Task: estimate the r2SCAN result for a Pb_Ga center in rhombohedral Al3GaSb3As [R3m, rhombohedral] (sublattice concentration 1/4).
Answer: substitution energy 1.24 eV

Q: What does PBEsol give for a Se_S center (site 1 of 2) in monoclinic AuAgS4 [P2/c, monoclinic] (sublattice concentration 1/16)?
A: The substitution energy is 0.04 eV.